Crystal & System & Method & Shortest Hf-Cu distance from the solute [angstrom] & Bader partial charge of the Hf impurity atom [e] & Voronoi volume VV of solute Hf [Å³] \\
\hline
Hf at the Σ9 (221)[1-10] symmetric tilt grain boundary in fcc Cu & most stable site, one solute atom per 0.77 nm² & r2SCAN & 2.49 & 1.65 & 14.3 \\